First-principles data

an adlayer of PhEt on Ru(0001), 1.59 nm² cell, PhEt: ethylbenzene | RPBE//rev-vdW-DF2 (remark: not checked against measurements) | mean adsorption energy per adsorbate (negative if bound) (0.6 per nm²) -0.54 eV | mean adsorption energy per adsorbate (negative if bound) (1.3 per nm²) -0.38 eV | mean adsorption energy per adsorbate (negative if bound) (1.9 per nm²) -0.16 eV | mean adsorption energy per adsorbate (negative if bound) (2.5 per nm²) 0.25 eV
an adlayer of CO on Mo(111), 1.2 nm² cell | r2SCAN+rVV10//rev-vdW-DF2 (remark: lies above a mixture of thinner and denser layers in rev-vdW-DF2) | mean adsorption energy per adsorbate (negative if bound) (17.5 per nm²) -1.25 eV